aminated monoclinic HfO2(001), with 3.8 bridging NH2 and 3.8 bridging OH per nm², C atom (in C4F5; bonded to 2 F and C; C-F 1.32 to 1.33 Å, C-C 1.34 Å) of reacted hexafluorobutadiene (split into C4F5 (on O) and F (on Hf)), coverage 0.95 per nm² / r2SCAN+rVV10 (remark: the surface is metastable, as it has a lower form; other products may be lower) / Δz above the uppermost heavy atom of the adsorbate-free surface 2.6 Å